DFT results

Calculations on a neutral palladium antisite on the silicon site (PdSi) in Pd$_{4}$Ni$_{2}$Ge$_{2}$Si [Amm2] (36-atom cell, from the pure elements) with r²SCAN+rVV10 yield a formation energy of 4.05 eV.
With HSE06, we obtain for a neutral titanium antisite on the zinc site (TiZn) in TiPtNiZn [I$\bar{4}$m2] (32-atom cell, from the pure elements) (remark: doubtful: it includes the strain energy of another functional's geometry) a formation energy of 0.74 eV.
Calculations on a neutral Cu interstitial in Zn3Se2Te [P3m1] (24-atom cell, from the pure elements) with PBEsol+D3(BJ) (remark: doubtful: it includes the strain energy of another functional's geometry) yield a formation energy of 2.49 eV.
Calculations on a neutral palladium vacancy (VPd) (next to 4 As) in Zr$_{3}$Pd$_{3}$NiAs$_{4}$ [Pm] (33-atom cell, from the pure elements) with PBEsol yield a formation energy of 1.09 eV.
With r2SCAN, we obtain for a neutral iron antisite on the cobalt site (FeCo) (next to 4 B, 3 Co, 5 Fe and 3 Ni) in Fe$_{3}$Co$_{4}$NiB$_{4}$ [Cmm2] (36-atom cell, from the pure elements) a formation energy of -0.05 eV.
With LDA, we obtain for a neutral gold self-interstitial (Au$_\text{i}$) in KAuCdSe$_{2}$ [P$\bar{1}$] (30-atom cell, from the pure elements) (remark: doubtful: it includes the strain energy of another functional's geometry) a formation energy of 1.66 eV.
Calculations on a neutral gallium vacancy (VGa) in Mg$_{3}$Ga [Pmmn] (32-atom cell, Ga-rich) with LDA (remark: doubtful: it includes the strain energy of another functional's geometry) yield a formation energy of 1.20 eV.
With LAK, we obtain for a neutral tantalum vacancy (VTa) in TaSiC$_{2}$ [R3m] (28-atom cell, from the pure elements) (remark: doubtful: it includes the strain energy of another functional's geometry) a formation energy of 2.82 eV.
With WC, we obtain for a neutral zinc antisite on the lanthanum site (ZnLa) in BaLa$_{2}$Zn$_{3}$ [P4/mmm] (24-atom cell, from the pure elements) (remark: doubtful: it includes the strain energy of another functional's geometry) a formation energy of 1.68 eV.
With HSE06+D3(BJ), we obtain for a neutral beryllium vacancy (VBe) (site 1 of 2) in Be$_{2}$H$_{3}$BO$_{5}$ [P1] (33-atom cell, from the pure elements) (remark: doubtful: it includes the strain energy of another functional's geometry) a formation energy of 10.87 eV.
Calculations on a neutral Ba vacancy (12-fold site) in Ba3LaFe2O9 [P-3m1] (30-atom cell, from the pure elements) with r2SCAN yield a formation energy of 8.73 eV.
With PET-OMat-S (machine-learned potential), we obtain for a neutral Ga-on-In antisite in InGaF6 [P-31c] (48-atom cell, from the pure elements) a formation energy of -0.04 eV.
With HSE06, we obtain for a neutral gallium vacancy (VGa) (site 5 of 6) in In$_{2}$Ga$_{6}$AsSb$_{7}$ [Cm] (48-atom cell, from the pure elements) (remark: doubtful: it includes the strain energy of another functional's geometry) a formation energy of 3.21 eV.
With HSE06, we obtain for a neutral germanium vacancy (VGe) in La$_{3}$In$_{4}$Ge [I4/mcm] (32-atom cell, from the pure elements) (remark: doubtful: it includes the strain energy of another functional's geometry) a formation energy of 0.97 eV.
Calculations on a neutral Zn-on-Sn antisite (4-fold site) in Sr2Rh4ZnSn3 [P-4m2] (30-atom cell, from the pure elements) with HSE06 (remark: doubtful: it includes the strain energy of another functional's geometry) yield a formation energy of 0.71 eV.
Calculations on a neutral cobalt vacancy (VCo) (site 3 of 3) in Co$_{3}$Pt [I4/mmm] (32-atom cell, Co-rich) with MACE-MPA-0 (machine-learned potential) yield a formation energy of 1.49 eV.